Simulation summary

zinc-blende GeSi(110) surface in F-43m, no. 216, H-terminated 9.9 Å slab by HSE06@PBE => calculated bandgap 1.7 eV; vs measured: Si0.5Ge0.5 (alloy, amorphous): optical gap = 1.45 eV (film, hydrogenated a-Si,Ge:H, about 50 at.% Ge, glow discharge, Tauc plot)
C49 Si2Ti(001) surface in Cmcm, no. 63, 3.6 Å thick layer by PET-OMAD-S (machine-learned potential) => surface formation energy 1.9 J m-2
Mg3OS3Zn in Amm2, no. 38 by PBEsol => static εr 14
HfO4Ti(100) surface in C2, no. 5, 9.7 Å thick layer by MACE-MPA-0+D3(BJ) (machine-learned potential) => surface formation energy 1.2 J m-2
Cu3In2O6Y(010) surface in C2/m, no. 12, 5.1 Å thick layer by PBEsol => calculated Eg^dir 0.958 eV
Bi4Ni3(001) surface in C2/m, no. 12, 10.9 Å thick layer by PBEsol => density of electronic states g(E) within roughly 0.2 eV on either side of the Fermi level 0.622 states/eV per atom
α-GaN, neutral interstitial hydrogen atom (H(i)), cell size N_atoms = 36 by PBEsol => maximum host-atom displacement Δr_max 0.426 angstrom
VS2 in P-3m1, sheet, 1 layer by r2SCAN+rVV10 => cleaving energy 0.4 J m-2
MoRuAl4 in Cmmm, (100) surface, 6.8 Å film by PBE => calculated bandgap 0.0 eV
GaN2Sc in R-3m, no. 166 by PBEsol => atomic volume 10 Å^3/atom
KO2Sc(11-20) surface in R-3m, no. 166, 6.4 Å thick layer by HSE06 => E_vac − E_VBM 4.9 eV
Bi4Sb4S6Te5Se in Pm by HSE06@PBE => calculated bandgap 0.9 eV
cuprite-structure Ag2O(111) surface, 10.7 Å thick layer by PBE => E_vac − E_VBM 4.8 eV
Hf2ZrNbO8 in C222 by r²SCAN (remark: doubtful: it includes the strain energy of another functional's geometry) => ΔHf -3.5 eV per atom
CdTe2Zn(11-20) surface in P3m1, no. 156, 4.5 Å thick layer by HSE06@PBE => calculated bandgap 3.1 eV
Ni3RuSi8 in Pm-3m, no. 221 by optB88-vdW => ΔHf -0.3 eV per atom
BiSbSeTe2 in P2/m, no. 10, free-standing 2D crystal, 1L by r2SCAN+D3(BJ) => E_vac − E_VBM 5.3 eV
Ru3Co2NiAl6 in P-3m1 by PBEsol => ΔHf -0.7 eV per atom
AsNbSi, thin film exposing the (100) face, approximately 10 Å thick, with Sn on the outermost As sites by r²SCAN => density of electronic states g(E) within roughly 0.2 eV on either side of the Fermi level 0.459 states/eV per atom
Cd4STe5Zn2 in P1, no. 1 by PBEsol => atomic volume 30 Å^3/atom
BiSb5Se3Te6 in Cm, sheet, 1 layer by PBE+D3(BJ) => E_vac − E_VBM 5.0 eV
Cs2NiO2 in I4/mmm by PBE+U => largest on-site spin moment 1.430 μB
In4TeSeS2 in Pm by LDA (remark: doubtful: the gap is so narrow that the bands may be inverted) => mh* (harmonic average over directions) 0.198 mₑ
rock-salt CZr in Fm-3m, no. 225, phosphorus-on-carbon substitution (P(C)), 1 in every 16 substituted by LDA => density of electronic states g(E) within roughly 0.4 eV on either side of the Fermi level 0.180 states/eV per atom